Nb2PdBe3 (space group P63/mmc), (10-10) surface | RPBE | adsorption energy of H by RPBE -0.68 eV | adsorption energy of S by RPBE -2.34 eV | adsorption energy of H less that of S by RPBE 1.66 eV
Gd-Co-In compound GdCoIn5 (space group #123), (112) surface | RPBE | adsorption energy of H by RPBE -0.32 eV
MoRu3 (space group P-6m2), (0001) surface | RPBE | adsorption energy of H by RPBE -0.46 eV | adsorption energy of OH by RPBE 0.00 eV | adsorption energy of H less that of OH by RPBE -0.46 eV
Sc-Pd-Sn compound ScPdSn (space group #62), (101) surface | RPBE | adsorption energy of H by RPBE -0.25 eV | adsorption energy of S by RPBE -2.03 eV | adsorption energy of H less that of S by RPBE 1.78 eV
fluorite-type CoSi2, (111) surface | RPBE | adsorption energy of H by RPBE -0.379 eV | adsorption energy of CO by RPBE -1.33 eV | adsorption energy of H less that of CO by RPBE 0.95 eV
Ni2MnGa (space group I4/mmm), (112) surface | RPBE (remark: relaxed again to a c axis 6% longer than its try's) | adsorption energy of H by RPBE -0.55 eV | adsorption energy of O by RPBE 0.12 eV | adsorption energy of H less that of O by RPBE -0.67 eV
Sr-Mg-Sn compound SrMg6Sn2 (space group #123) | RPBE | adsorption energy of H by RPBE 0.20 eV
BiPd2Te2 (space group P63/mmc), (0001) surface | RPBE | adsorption energy of H by RPBE 0.65 eV
Pt-Zn-Al compound Pt2ZnAl (space group #123), (102) surface | RPBE | adsorption energy of H by RPBE -0.15 eV | adsorption energy of CO by RPBE -0.748 eV | adsorption energy of H less that of CO by RPBE 0.60 eV
Sb2TeI (space group #166), (0001) surface | RPBE | adsorption energy of H by RPBE 1.23 eV
perovskite-type Rh3TmB, (100) surface | RPBE | adsorption energy of H by RPBE -0.54 eV | adsorption energy of CO by RPBE -2.077 eV | adsorption energy of H less that of CO by RPBE 1.54 eV
Sr-Cu-Ga compound Sr4CuGa3 (space group #25), (001) surface | RPBE | adsorption energy of H by RPBE -0.24 eV | adsorption energy of OH by RPBE -1.53 eV | adsorption energy of H less that of OH by RPBE 1.29 eV
barium ruthenium germanide (BaRu2Ge2) (space group #139), (001) surface, slab: large | RPBE | adsorption energy of H by RPBE -0.123 eV | adsorption energy of CO by RPBE -0.88 eV | adsorption energy of H less that of CO by RPBE 0.75 eV
La-Rh compound La3Rh2 (space group #148), (10-11) surface | RPBE | adsorption energy of H by RPBE -0.61 eV | adsorption energy of CO by RPBE -1.496 eV | adsorption energy of H less that of CO by RPBE 0.89 eV
Zr2SiAsPo2 (space group P-4m2), (001) surface | RPBE | adsorption energy of H by RPBE 0.702 eV | adsorption energy of CO by RPBE -0.01 eV | adsorption energy of H less that of CO by RPBE 0.71 eV
gadolinium iridium boride (GdIr3B2) (space group #191), (10-11) surface | RPBE (remark: relaxed again to a c axis 7% longer than its try's) | adsorption energy of H by RPBE -0.93 eV | adsorption energy of S by RPBE -2.067 eV | adsorption energy of H less that of S by RPBE 1.14 eV
lanthanum palladium germanide (La3Pd7Ge4) (space group #71), (123) surface | RPBE | adsorption energy of H by RPBE -0.33 eV
barium zinc silicide (Ba4ZnSi3) (space group #25), (001) surface | RPBE | adsorption energy of H by RPBE -0.39 eV
palladium telluride (Pd8Te) (space group #139), (301) surface | RPBE | adsorption energy of H by RPBE -0.43 eV | adsorption energy of CO by RPBE -1.592 eV | adsorption energy of H less that of CO by RPBE 1.16 eV
Li-Tm-Pd compound Li2TmPd2 (space group #139), (001) surface | RPBE | adsorption energy of H by RPBE -0.08 eV | adsorption energy of S by RPBE -2.11 eV | adsorption energy of H less that of S by RPBE 2.03 eV
ZrCu6Si2 (space group P4/mmm), (112) surface | RPBE | adsorption energy of H by RPBE -0.209 eV
Nd3MgIn2 (space group P-3m1) | RPBE | adsorption energy of H by RPBE -0.80 eV
manganese boride (MnB) (space group #63), (111) surface | RPBE | adsorption energy of H by RPBE -0.35 eV | adsorption energy of OH by RPBE -0.20 eV | adsorption energy of H less that of OH by RPBE -0.14 eV
monoclinic VAg3O4, (11-1) surface | RPBE (remark: relaxed again to an a axis 15% longer than its try's) | adsorption energy of H by RPBE 0.27 eV
Cs-Pd-Hg compound Cs2Pd2Hg (space group #166), (0001) surface | RPBE | adsorption energy of H by RPBE 0.14 eV
Zr-Pd compound ZrPd8 (space group #139), (301) surface | RPBE | adsorption energy of H by RPBE -0.46 eV | adsorption energy of CO by RPBE -1.57 eV | adsorption energy of H less that of CO by RPBE 1.11 eV
Pd (space group #225), (111) surface | RPBE | adsorption energy of H by RPBE -0.42 eV | adsorption energy of O by RPBE 1.36 eV | adsorption energy of H less that of O by RPBE -1.78 eV
hafnium tantalum germanide (Hf5TaGe4) (space group #83), slab: large | RPBE | adsorption energy of H by RPBE -1.17 eV
Fe-Pd compound FePd5 (space group #65), (131) surface, slab: large | RPBE | adsorption energy of H by RPBE -0.35 eV | adsorption energy of S by RPBE -1.26 eV | adsorption energy of H less that of S by RPBE 0.91 eV
Na2Bi (space group Immm), (110) surface | RPBE (remark: relaxed again to a volume 9% larger than its try's) | adsorption energy of H by RPBE 0.22 eV | adsorption energy of CH3 by RPBE 1.14 eV | adsorption energy of H less that of CH3 by RPBE -0.92 eV
mercury cadmium sulfide (Hg3CdS4) (space group #121), (001) surface | RPBE (remark: relaxed again to a volume 9% larger than its try's) | adsorption energy of H by RPBE 0.70 eV
palladium selenide (Pd7Se4) (space group #18), (001) surface | RPBE | adsorption energy of H by RPBE -0.06 eV | adsorption energy of OOH by RPBE 4.255 eV | adsorption energy of H less that of OOH by RPBE -4.31 eV